Calculated properties

SrGe2 (P-3m1) by r²SCAN → twice the first moment of the Eliashberg function α²F(ω) in r2SCAN 43 meV², ω$_{ln}$ 11.9 meV
Cu$_{2}$YGe$_{2}$ (I4/mmm, tetragonal) by r²SCAN → twice the first moment of the Eliashberg function α²F(ω) in r2SCAN 84 meV², logarithmic moment ω$_{log}$ of the Eliashberg spectral function at the r2SCAN level 14.5 meV